## Mg$_{12}$BeS$_{13}$ (No. 146)
r²SCANh results
net moment: 0.00 μB per atom

## orthorhombic CaTiO3 (Pnma), (001) surface
r2SCAN results
ionization potential: 6.40 eV

## chalcopyrite BeSnAs$_2$ (No. 122)
the study of doping limits (r²SCAN, against HSE06's band edges) results
p-type doping limit above the valence-band top: -0.37 eV
n-type doping limit below the conduction-band bottom: 0.08 eV

## Mg10Ni3O16 (C2/m), (20-1) surface, no spin
r2SCAN results
remark: may be polar
surface energy: 1.56 J/m²

## ZnSc$_3$InGa$_4$TiO$_{15}$ (No. 12)
r2SCAN results
bulk modulus: 156 GPa

## Pd$_6$Se (No. 123)
PBEsol results
net moment: 0.00 μB per atom

## YAuTe$_2$ (No. 156), (01-13) face
r2SCAN results
surface energy: 0.16 J/m²

## K$_4$Cu$_2$Te$_2$S (No. 60), nickel substitutional on copper (Ni$_\text{Cu}$)
r²SCAN, against HSE06's band edges results
defect's donor level, below the conduction-band bottom: 2.15 eV
defect's deepest level, from the nearer band edge: 0.62 eV
defect's acceptor level, above the valence-band top: 2.30 eV
defect's classical barrier to capture: 2.57 eV
peak energy of the acceptor's emission: 1.83 eV

## MnNiSi (Pnma)
r2SCAN results
energy of formation: -0.53 eV per atom

## Y$_5$GaTe$_4$ (No. 166)
r²SCAN+rVV10 results
density: 5.95 g/cm³
energy above competing phases: 84 meV/atom
cohesive energy: 4.86 eV/atom
states at Fermi level: 0.57 per eV per atom

## MgZnO$_2$ (No. 33), hydrogen in an interstitial position (H$_\text{i}$)
the study of a defect (r²SCAN, against HSE06's band edges) results
defect's formation energy in mid-gap, under the growth that favours it: 0.79 eV

## Be$_2$InPN$_4$ (No. 121)
HSE06 results
calculated least direct gap: 4.57 eV
calculated band gap with spin-orbit coupling: 4.09 eV